First-principles data

BaRh4Sn6 [P-6m2, #187] by r²SCAN, for the best-conducting or the mean polarisation -> E_pl of the lowest plasmon mode (best-conducting or average polarization) 13.31 eV